DFT results

Task: estimate the PET-OMat-S (machine-learned potential) result for a neutral C vacancy in HfZr4C4 in I4/m (36-atom cell, from the pure elements).
Answer: formation energy 2.00 eV

Q: What does PBEsol give for Rb<sub>4</sub>OBr<sub>2</sub> (100) in I4/mmm (8.1 Å thick layer)?
A: The electron affinity is 1.77 eV.

Q: What does PBEsol give for Ag<sub>2</sub>SnSSe<sub>2</sub> (010) in Cmc2<sub>1</sub> (3.6 Å thick layer)?
A: The electron affinity is 4.33 eV.

Task: estimate the r2SCAN+SOC result for tantalum replacing niobium (TaNb) in cubic perovskite BaNbO<sub>3</sub> in Pm-3m (1/7 substitution).
Answer: density of states within about 0.4 eV of the Fermi level 0.250 states/eV per atom